Crystal, Space group, Functional, Remark, Mixing enthalpy with respect to P4/mmm LaNiO2 and P4/mmm LaNiN2 [meV per atom]
La2Ni2O3N, Fmmm, r2SCAN, doubtful: the cell and its end members may not have kept one structure, -42.00
orthorhombic La2Ni2ON3, Fmmm, r²SCAN+rVV10, doubtful: the cell and its end members may not have kept one structure, -28.93